Si dangling bond (backed by two O and one Si) with P in place of the Si near the interface of SiO2 on Si(110), 1.4 Å into the amorphous SiO2 from interface 1 / HISS (remark: one site in one model; one charge is only metastable; the same calculation in HSE06 missed its lab check) / +1/0 CTL with respect to the VBM of Si: -0.18 eV